I-42d CuAlS2(110) on F-43m CdTe(110) by r2SCAN+rVV10 with HSE06 band edges -> valence band offset (CuAlS2 relative to CdTe) -0.622 eV, conduction band offset (CuAlS2 relative to CdTe) 1.22 eV
Fm-3m Al(111) on Fm-3m Cs2TeCl6(111) by r2SCAN+rVV10 with HSE06 band edges (remark: this method failed a lab check: a barrier's change between two metals on one substrate) -> Schottky barrier to the conduction band 1.40 eV, Schottky barrier to the valence band 1.79 eV
rock-salt MgO(100) on top of tetragonal CaO2(001) by r2SCAN+rVV10 -> work per unit area to separate the interface into two free surfaces 0.467 J m-2, minimum interfacial distance 2.67 Å, dipole potential step across the interface -0.106 eV
Fm-3m BaF2(111) on Pmn21 Ag3PS4(010) by r2SCAN+rVV10 -> work per unit area to separate the interface into two free surfaces 0.293 J m-2, minimum interfacial distance 2.43 Å, dipole potential step across the interface -0.457 eV
tetragonal ZrO2(100)/cubic InP(110) heterointerface by r2SCAN+rVV10 with HSE06 band edges -> valence band offset (ZrO2 relative to InP) -3.36 eV, conduction band offset (ZrO2 relative to InP) 0.949 eV
Nb2PdSe6 bilayer by r2SCAN+rVV10 (remark: this method failed a lab check: work of separation) -> energy per unit area required to separate the layers 0.352 J m-2
Nb(110)–TiO2-ended SrTiO3(001) interface by r2SCAN+rVV10 -> equilibrium interface separation deq 1.14 Å
monoclinic Ga2O3(100) on top of cubic GaN(110) by r2SCAN+rVV10 -> work per unit area to separate the interface into two free surfaces 1.81 J m-2, minimum interfacial distance 1.84 Å, dipole potential step across the interface -0.171 eV
Fm-3m Mg2Si(110) on Fd-3m Si(110), fit 3 by r2SCAN+rVV10 -> work per unit area to separate the interface into two free surfaces 2.01 J m-2, minimum interfacial distance 2.40 Å, dipole potential step across the interface -1.16 eV
P4/nmm PbClF(001) on C2/m As2Te3(100) by r2SCAN+rVV10 -> work per unit area to separate the interface into two free surfaces 0.216 J m-2, minimum interfacial distance 3.49 Å, dipole potential step across the interface 0.209 eV
cubic LiCl(100) on top of cubic BeS(110) by r2SCAN+rVV10 -> work per unit area to separate the interface into two free surfaces 0.193 J m-2, minimum interfacial distance 2.20 Å, dipole potential step across the interface -0.709 eV
a-Al0.5Ba0.5O1.07N0.12 deposited on GaN by dielectric-dependent PBE0 (remark: a learned potential made the glass) -> theoretical insulator band gap 4.43 eV
cubic SrO(100) contacted by orthorhombic SrSn(010) by r2SCAN+rVV10 with HSE06 band edges (remark: this method failed a lab check: a barrier's change between two metals on one substrate) -> Schottky barrier to the conduction band 0.807 eV, Schottky barrier to the valence band 3.97 eV
P42/mnm TiO2(110) on Cmcm InVO4(010) by r2SCAN+rVV10 with HSE06 band edges -> valence band offset (TiO2 relative to InVO4) 3.02 eV, conduction band offset (TiO2 relative to InVO4) 1.75 eV
cubic CdF2(111) on top of zircon-type TbPO4(110) by r2SCAN+rVV10 -> work per unit area to separate the interface into two free surfaces 1.28 J m-2, minimum interfacial distance 2.14 Å, dipole potential step across the interface -0.905 eV
Ir on top of Ge(001) by r²SCAN -> interfacial energy σ 0.181 J m-2
cubic K2SnCl6(110) on top of tetragonal SnO2(110) by r2SCAN+rVV10 -> work per unit area to separate the interface into two free surfaces 0.457 J m-2, minimum interfacial distance 2.64 Å, dipole potential step across the interface -1.09 eV
cubic BaZrO3(100) on top of tetragonal InGaAs2(001) [zincblende (100)], lattice match 3 by r2SCAN+rVV10 -> work per unit area to separate the interface into two free surfaces 1.20 J m-2, minimum interfacial distance 1.89 Å, dipole potential step across the interface -1.20 eV
cubic GaP(110) on top of tetragonal CuAlS2(110) by r2SCAN+rVV10 -> work per unit area to separate the interface into two free surfaces 1.69 J m-2, minimum interfacial distance 2.21 Å, dipole potential step across the interface -0.115 eV
SiO2(100) (P41212)/tetragonal AlGaAs2(100) [zincblende (110)] heterointerface by r2SCAN+rVV10 with HSE06 band edges -> valence band offset (SiO2 relative to AlGaAs2) -3.98 eV, conduction band offset (SiO2 relative to AlGaAs2) 1.82 eV
I41md TaAs(001) on P63mc GaN(11-20) by r2SCAN+rVV10 -> minimum interfacial distance 2.18 Å, dipole potential step across the interface 0.250 eV
cubic NaBr(100)/hexagonal BaAgSb(10-10) heterointerface by r2SCAN+rVV10 with HSE06 band edges -> valence band offset (NaBr relative to BaAgSb) -3.91 eV, conduction band offset (NaBr relative to BaAgSb) 1.07 eV
SiO2/HfO2 (amorphous, oxide dipole layer with Ba/Te = 75/25) by r²SCAN (remark: a learned potential made the glass) -> threshold voltage shift -1.06 V, thickness increase 3.23 Å, energy per cation relative to the crystalline oxide -1.33 eV
Sn3AlHf5 (P63/mcm, No. 193) by r²SCAN -> magnetic moment per atom 0.00 μB per atom
rhombohedral MgTiO3(01-12) on top of hexagonal CuAlO2(11-20) by r2SCAN+rVV10 -> work per unit area to separate the interface into two free surfaces 1.82 J m-2, minimum interfacial distance 1.77 Å, dipole potential step across the interface -0.276 eV
cubic BaSe(100) on top of orthorhombic antiperovskite Ba3GeO(010) by r2SCAN+rVV10 -> work per unit area to separate the interface into two free surfaces 0.516 J m-2, minimum interfacial distance 2.52 Å, dipole potential step across the interface 0.232 eV
β-TeO3(0001) on top of rhombohedral Al2O3(0001), lattice match 2 by r2SCAN+rVV10 -> work per unit area to separate the interface into two free surfaces 3.32 J m-2, minimum interfacial distance 1.78 Å, dipole potential step across the interface 0.320 eV
TiTaVCr3 (R3m) by r²SCAN -> ΔHf -0.01 eV atom⁻¹
SnInPd (Fmmm, No. 69) by r²SCAN -> shear modulus 34 GPa, E-modulus 91 GPa
AlScYLaO6 (010) surface (P-1, No. 2) by r²SCAN -> surface energy σ 1.42 J m-2
InGaAs (In fraction 0.5)–In0.8125Al0.0625Ga0.125As heterointerface on InP(001) by HSE06 + spin-orbit coupling -> conduction band offset (In0.8125Al0.0625Ga0.125As relative to In0.5Ga0.5As) -0.0788 eV, valence band offset (In0.5Ga0.5As relative to In0.8125Al0.0625Ga0.125As) -0.0512 eV, theoretical energy gap of In0.5Ga0.5As 0.652 eV, theoretical energy gap of In0.8125Al0.0625Ga0.125As 0.522 eV
Sc6Sn2N (Fm-3m), partner: MgO(001) by r2SCAN+rVV10 -> adhesion energy per unit area on MgO(001) at the r²SCAN+rVV10 level 1.35 J m-2